Computed values

crystal; case; method; remark; O-H stretching frequency in the harmonic approximation [cm^-1]; d(O–H) [angstrom]; Bader charge of H [e]
H at an interstitial site in amorphous Ga-Zn oxide (Ga:Zn = 1:2 at. ratio); charge +1, as a hydroxyl whose O is bonded to Ga at 1.90 Å, Zn at 2.04 Å, Zn at 2.26 Å, with the next O 1.56 Å from H; r²SCAN; "a learned potential made the glass; this method's wavenumbers just missed their lab check"; 2785; 1.011; 0.63
H_i defect in amorphous In-Ga-Zn oxide, cation ratio In:Ga:Zn = 1:3:2; charge -1, as a hydroxyl whose O is bonded to Ga at 1.92 Å, Ga at 1.95 Å, with the next O 2.3 Å from H; r²SCAN; "a learned potential made the glass; this method's wavenumbers just missed their lab check"; 3584; 0.975; 0.61
interstitial H in amorphous In2O3; charge -1, as a hydroxyl whose O is bonded to In at 2.20 Å, In at 2.50 Å, In at 2.52 Å, with the next O 1.65 Å from H; r²SCAN; "a learned potential made the glass; this method's wavenumbers just missed their lab check"; 3139; 0.993; 0.59
H interstitial defect in a low-density amorphous InGaZnO4 network (4.75 g cm⁻³); charge -1, as a hydroxyl whose O is bonded to Zn at 1.93 Å, In at 2.06 Å, with the next O 2.22 Å from H; r²SCAN; "a learned potential made the glass; this method's wavenumbers just missed their lab check"; 3609; 0.972; 0.61
H_i defect in amorphous In-Ga-Zn oxide, cation ratio In:Ga:Zn = 2:1:2; charge +1, as a hydroxyl whose O is bonded to Zn at 2.09 Å, In at 2.20 Å, In at 2.20 Å, with the next O 1.65 Å from H; r²SCAN; "a learned potential made the glass; this method's wavenumbers just missed their lab check"; 3041; 0.997; 0.61
H_i defect in amorphous In-Ga-Zn oxide, cation ratio In:Ga:Zn = 3:1:1; charge -1, as a hydroxyl whose O is bonded to Ga at 1.87 Å, In at 2.31 Å, with the next O 1.61 Å from H; r²SCAN; "a learned potential made the glass; this method's wavenumbers just missed their lab check"; 2910; 1.007; 0.63
H_i defect in amorphous In-Ga-Zn oxide, cation ratio In:Ga:Zn = 4:2:3; charge -1, as a hydroxyl whose O is bonded to Zn at 2.01 Å, Zn at 2.26 Å, In at 2.32 Å, with the next O 2.21 Å from H; r²SCAN; "a learned potential made the glass; this method's wavenumbers just missed their lab check"; 3660; 0.970; 0.54
H at an interstitial site in amorphous In-Zn oxide (In:Zn = 1:2 at. ratio); charge +1, as a hydroxyl whose O is bonded to Zn at 1.95 Å, Zn at 1.97 Å, Zn at 2.03 Å, with the next O 1.53 Å from H; r²SCAN; "a learned potential made the glass; this method's wavenumbers just missed their lab check"; 2511; 1.027; 0.63